Within r2SCAN on HSE06 geometries, a pair made of a silicon-for-hafnium substitution and a sulfur-for-oxygen substitution (SiHf–SO) in monoclinic hafnium oxide (P2_1/c) (charge -1, spin 1/2, on the O site with 4 Hf at a mean 2.20 Å, about C1 symmetry, nucleus: O with 4 Hf at 2.13 to 2.34 Å, 5.01 Å from the atom with the most spin) (remark: this charge is never the stable one; in a test radical the isotropic part was over 25% off the all-electron value) is found to have an isotropic part of the ¹⁷O hyperfine tensor of -8.41 MHz and an anisotropic ¹⁷O hyperfine coupling constant b (A∥ = a + 2b) of -1.73 MHz.

Ca on Al's site next to Cl on O's site in alpha-Al2O3 (R-3c) (charge +2, spin 1, about C1 symmetry, nucleus: O with 3 Al at 1.88 to 1.95 Å, 1 O at 2.13 Å and 1 Ca at 2.18 Å, 5.85 Å from the atom with the most spin) was studied in r2SCAN on HSE06 geometries (remark: in a test radical the isotropic part was over 25% off the all-electron value), where its isotropic part of the ¹⁷O hyperfine tensor equals -41.4 MHz and its anisotropic ¹⁷O hyperfine coupling constant b (A∥ = a + 2b) equals -34.7 MHz.

Within PBEsol on HSE06 geometries, a pair made of a scandium-for-zirconium substitution and a gallium-for-zirconium substitution (ScZr–GaZr) in baddeleyite (zirconia) (charge -1, spin 1/2, about C1 symmetry, nucleus: O with 3 Zr at 2.05 to 2.20 Å, 2.73 Å from the atom with the most spin) (remark: this charge is never the stable one) is found to have an isotropic part of the ¹⁷O hyperfine tensor of -7.33 MHz, an anisotropic ¹⁷O hyperfine coupling constant b (A∥ = a + 2b) of -12.1 MHz and a spin density integrated over the atom's Voronoi cell of 0.077 electrons.